{"compound": "rhombohedral Bi", "space_group": "R-3m", "system": "-0.8% biaxial strain in the (11-20) plane", "method": "DFT-PBEsol", "softest optical mode frequency at q = 0 (negative if unstable) [1/cm]": 64.91}
{"compound": "V3Ru", "space_group": "Immm", "method": "DFT-HSE06", "E_form [eV/atom]": -0.4}
{"compound": "AgCuZnGeTe4", "space_group": "I-4", "system": "under biaxial strain of +0.75% in the (001) plane", "method": "DFT-r2SCAN", "remark": "without LO-TO splitting", "highest-frequency Γ mode without LO–TO splitting [1/cm]": 216}
{"compound": "NbAu4", "space_group": "I4/m", "method": "DFT-PBEsol", "mean atomic volume [A^3/atom]": 17}
{"compound": "AlB3SbAs3", "space_group": "Pm", "method": "DFT (LDA)", "hole effective mass mh* harmonically averaged over directions [m0]": 0.275}
{"compound": "Zr5ScRu2Pt4", "space_group": "I4mm", "method": "DFT-PBEsol", "E_form [eV/atom]": -0.9}
{"compound": "VPd", "space_group": "Pmma", "method": "DFT-PBEsol", "softest optical mode frequency at q = 0 (negative if unstable) [1/cm]": 83.53}
{"compound": "Ge2SiC", "space_group": "P-4m2", "system": "12 GPa", "method": "DFT-r2SCAN", "volumetric change [%]": -8.338}
{"compound": "Ca6PtAg", "space_group": "Amm2", "system": "+2.25% uniaxial strain parallel to [010]", "method": "DFT-r2SCAN", "density of electronic states g(E) within roughly 0.2 eV on either side of the Fermi level [states/eV per atom]": 0.684, "elastic strain energy [meV atom⁻¹]": 1.274, "longitudinal stress in uniaxial tension (+) or compression (−) [GPa]": 0.609}
{"compound": "Cu2ScAlSe4", "space_group": "I-42m", "system": "under biaxial strain of +1% in the (001) plane", "method": "DFT-PBEsol", "calculated Eg^dir [eV]": 1.239}
{"compound": "ScInW2O8", "space_group": "P-3m1", "system": "6 GPa", "method": "MACE-MPA-0 (machine-learned potential)", "mean atomic volume [A^3/atom]": 17}
{"compound": "CaAlBiO", "space_group": "P63mc", "method": "DFT-PBEsol", "remark": "doubtful", "one-third of the trace of the high-frequency dielectric tensor": 10.36, "κl,avg (300 K) [W/(m K)]": 2.197, "phonon thermal conductivity κph in the plane normal to c at 300 K [W/(m K)]": 2.178, "c-axis lattice thermal conductivity at 300 K [W/(m K)]": 2.233, "directionally averaged lattice thermal conductivity at 300 K without isotope scattering [W/(m K)]": 2.199, "orientationally averaged refractive index in the long-wavelength limit": 3.219}
{"compound": "Cr2CSn", "space_group": "P63/mmc", "method": "DFT-PBEsol", "bulk elastic modulus [GPa]": 167}
{"compound": "W6AlSi", "space_group": "Pm-3", "method": "r2SCAN+SOC", "E_form [eV/atom]": -0.1}
{"compound": "Cs2RbMg3H9", "space_group": "R-3m", "system": "-1% uniaxial strain parallel to [11-20]", "method": "SevenNet-0 (machine-learned potential)", "mean atomic volume [A^3/atom]": 16}
{"compound": "KCoSe2", "space_group": "R3m", "method": "DFT-PBEsol", "mean atomic volume [A^3/atom]": 21}